First-principles data

Within DFT-r2SCAN, LiV3O2F6 [#14] is found to have a calculated gap between filled and empty bands at the mesh's k-points, which can be wider than the band gap (0 if under 0.1 eV) of 0.30 eV. Co2FeVO6 [#2] was studied in PBE+U, where its calculated gap between filled and empty bands at the mesh's k-points, which can be wider than the band gap (0 if under 0.1 eV) equals 1.02 eV. Within PBE+U, FeCoP2O8 [P21/m] is found to have a calculated gap between filled and empty bands at the mesh's k-points, which can be wider than the band gap (0 if under 0.1 eV) of 1.29 eV. BaCo3Ru4O12 [#204] was studied in DFT-r2SCAN, where its calculated gap between filled and empty bands at the mesh's k-points, which can be wider than the band gap (0 if under 0.1 eV) equals 0.00 eV. ErCo9Ge2 [I41/amd] was studied in DFT-PBE (remark: 4f levels left out), where its calculated gap between filled and empty bands at the mesh's k-points, which can be wider than the band gap (0 if under 0.1 eV) equals 0.00 eV. AgCrGe2O6 [#15] was studied in DFT-r2SCAN, where its calculated gap between filled and empty bands at the mesh's k-points, which can be wider than the band gap (0 if under 0.1 eV) equals 1.94 eV. Rb2Co3MnF12 [#166] was studied in PBE+U, where its calculated gap between filled and empty bands at the mesh's k-points, which can be wider than the band gap (0 if under 0.1 eV) equals 0.29 eV. DyCoTl [#62] was studied in DFT-PBE (remark: 4f levels left out), where its calculated gap between filled and empty bands at the mesh's k-points, which can be wider than the band gap (0 if under 0.1 eV) equals 0.00 eV. Within DFT-PBE, CaFe3Al9 [#155] is found to have a calculated gap between filled and empty bands at the mesh's k-points, which can be wider than the band gap (0 if under 0.1 eV) of 0.00 eV. Within DFT-r2SCAN, CsFePO4 [#33] is found to have a calculated gap between filled and empty bands at the mesh's k-points, which can be wider than the band gap (0 if under 0.1 eV) of 1.03 eV. Within PBE+U, CdFe2TiO6 [R3] is found to have a calculated gap between filled and empty bands at the mesh's k-points, which can be wider than the band gap (0 if under 0.1 eV) of 2.31 eV. Within PBE+U, EuVGe3 [#194] is found to have a calculated gap between filled and empty bands at the mesh's k-points, which can be wider than the band gap (0 if under 0.1 eV) of 0.00 eV. Within DFT-PBE, La4Co12Ge [#229] is found to have a calculated gap between filled and empty bands at the mesh's k-points, which can be wider than the band gap (0 if under 0.1 eV) of 0.00 eV. Within DFT-r2SCAN, Ca2ZrVO6 [#2] is found to have a calculated gap between filled and empty bands at the mesh's k-points, which can be wider than the band gap (0 if under 0.1 eV) of 0.42 eV. Within DFT-PBE, Y5Ni2Bi [#140] is found to have a calculated gap between filled and empty bands at the mesh's k-points, which can be wider than the band gap (0 if under 0.1 eV) of 0.00 eV. V3PtB3 [#63] was studied in DFT-PBE, where its calculated gap between filled and empty bands at the mesh's k-points, which can be wider than the band gap (0 if under 0.1 eV) equals 0.00 eV. Ca3ScFeO6 [#167] was studied in PBE+U, where its calculated gap between filled and empty bands at the mesh's k-points, which can be wider than the band gap (0 if under 0.1 eV) equals 2.48 eV. Within PBE+U, Fe3Al2VO8 [#12] is found to have a calculated gap between filled and empty bands at the mesh's k-points, which can be wider than the band gap (0 if under 0.1 eV) of 1.18 eV. ErCrTeO6 [#163] was studied in PBE+U (remark: 4f levels left out), where its calculated gap between filled and empty bands at the mesh's k-points, which can be wider than the band gap (0 if under 0.1 eV) equals 2.64 eV. Within DFT-r2SCAN, RbCr2F7 [P2/m] is found to have a calculated gap between filled and empty bands at the mesh's k-points, which can be wider than the band gap (0 if under 0.1 eV) of 2.64 eV. Within PBE+U, Ba3Fe2TiO8 [#40] is found to have a calculated gap between filled and empty bands at the mesh's k-points, which can be wider than the band gap (0 if under 0.1 eV) of 1.99 eV. V3Al9Sn [P63/mmc] was studied in DFT-PBE, where its calculated gap between filled and empty bands at the mesh's k-points, which can be wider than the band gap (0 if under 0.1 eV) equals 0.00 eV. SmCo4P2 [#136] was studied in DFT-PBE (remark: 4f levels left out), where its calculated gap between filled and empty bands at the mesh's k-points, which can be wider than the band gap (0 if under 0.1 eV) equals 0.00 eV. Within DFT-r2SCAN, CsCoB3F12 [Cm] is found to have a calculated gap between filled and empty bands at the mesh's k-points, which can be wider than the band gap (0 if under 0.1 eV) of 2.05 eV. FeSeO3F [#14] was studied in DFT-r2SCAN, where its calculated gap between filled and empty bands at the mesh's k-points, which can be wider than the band gap (0 if under 0.1 eV) equals 1.97 eV. Within DFT-PBE, Nd2Mn4Ni13 [R3m] (remark: 4f levels left out) is found to have a calculated gap between filled and empty bands at the mesh's k-points, which can be wider than the band gap (0 if under 0.1 eV) of 0.00 eV. Within DFT-r2SCAN, V4InO10 [#12] is found to have a calculated gap between filled and empty bands at the mesh's k-points, which can be wider than the band gap (0 if under 0.1 eV) of 0.00 eV. V2FeNiSb8 [#10] was studied in DFT-PBE, where its calculated gap between filled and empty bands at the mesh's k-points, which can be wider than the band gap (0 if under 0.1 eV) equals 0.00 eV. Ag4Cr3AlO8 [#12] was studied in PBE+U, where its calculated gap between filled and empty bands at the mesh's k-points, which can be wider than the band gap (0 if under 0.1 eV) equals 0.87 eV. Within PBE+U, Fe2B2O5 [#2] is found to have a calculated gap between filled and empty bands at the mesh's k-points, which can be wider than the band gap (0 if under 0.1 eV) of 3.28 eV. Within DFT-r2SCAN, Mn3VO4F3 [#146] is found to have a calculated gap between filled and empty bands at the mesh's k-points, which can be wider than the band gap (0 if under 0.1 eV) of 1.48 eV. NiBi2VO6 [#146] was studied in DFT-r2SCAN, where its calculated gap between filled and empty bands at the mesh's k-points, which can be wider than the band gap (0 if under 0.1 eV) equals 0.00 eV.